According to PBE+U, tetragonal zinc chromite (ZnCr₂O₄) (space group I4₁/amd, #141) has a net magnetic moment μ of 0.00 Bohr magnetons per atom.

At the DFT (r2SCAN) level, orthorhombic Pb₂CdWO₆ (space group Imm2, #44) shows a cell volume per atom of 14.9 Å^3/atom.